Computed values

[RPBE] (0001)-oriented Sc15Hf7Al13C28 surface (space group R3, #146): RPBE ΔE_ads(*C) = 2.87 eV